When an atomically thin sheet of trigonal Ca2PbI6 (P-31m, no. 162) (1 ML) is calculated with rVV10, the harmonic mean of the directional hole effective masses is 1.395 m₀.
When orthorhombic lanthanum aluminium oxide (Imma, no. 74) is calculated with mBJ (remark: doubtful), the harmonic mean of the directional hole effective masses is 1.732 m₀.
When monoclinic Mg3Pb4Se7 (C2/m, no. 12) is calculated with DFT (PBEsol), the harmonic mean of the directional hole effective masses is 0.306 m₀, the Voigt–Reuss–Hill shear modulus is 28.80 GPa, the Young's modulus (Voigt–Reuss–Hill average) is 73.13 GPa, the νH is 0.270 and the vL (polycrystal) is 3.645 km s⁻¹.
We ran PBEsol+D3(BJ) on monoclinic Sn3S4Se2 (C2/m, no. 12) and found that its harmonic mean of the directional hole effective masses is 0.454 m₀.
We ran TASK on a sheet of YGaI4 (C2/m) (2 layers) and found that its harmonic mean of the directional hole effective masses is 0.567 m₀.
We ran DFT (LDA) on rhombohedral Cu3VSTe3 (R3m, no. 160) and found that its harmonic mean of the directional hole effective masses is 0.383 m₀.
When triclinic Li3Hg2In3SeS7 (P1, no. 1) is calculated with DFT (PBEsol), the harmonic mean of the directional hole effective masses is 0.460 m₀, the Voigt–Reuss–Hill shear modulus is 15.45 GPa, the Young's modulus (Voigt–Reuss–Hill average) is 41.36 GPa, the Γ-point frequency of the computational cell's topmost phonon branch is 378.7 1/cm, the mixing energy relative to Li3Hg2In3Se8 and Li3Hg2In3S8 in the P-4 structure is 4.164 meV per atom and the νH is 0.339.
When an atomically thin sheet of rhombohedral SbSeCl (R-3m, no. 166) (5L) is calculated with PBEsol+D3(BJ), the harmonic mean of the directional hole effective masses is 5.478 m₀.
When WMoSSe3 (Pmc21) is calculated with rVV10, the harmonic mean of the directional hole effective masses is 0.912 m₀, the Voigt–Reuss–Hill shear modulus is 33.02 GPa, the Young's modulus (Voigt–Reuss–Hill average) is 81.67 GPa and the νH is 0.237.
We ran DFT (LDA) on tetragonal ordered Ba0.25Sr0.5Ca0.25O (P4/mmm, no. 123) and found that its harmonic mean of the directional hole effective masses is 0.760 m₀, its Voigt–Reuss–Hill shear modulus is 58.31 GPa, its Young's modulus (Voigt–Reuss–Hill average) is 146.7 GPa, its νH is 0.258, its vL (polycrystal) is 5.896 km s⁻¹ and its polycrystalline shear wave velocity is 3.369 km s⁻¹.
When an atomically thin sheet of trigonal AlPSiS (P3m1, no. 156) (1 ML) is calculated with r2SCAN+D3(BJ), the harmonic mean of the directional hole effective masses is 2.359 m₀.
When Pb6STe5 (P-3m1) is calculated with DFT (PBEsol), the harmonic mean of the directional hole effective masses is 0.110 m₀, the Voigt–Reuss–Hill shear modulus is 27.41 GPa, the Young's modulus (Voigt–Reuss–Hill average) is 68.80 GPa, the stiffness matrix element C11 is 81.91 GPa and the stiffness matrix element C12 is 22.69 GPa.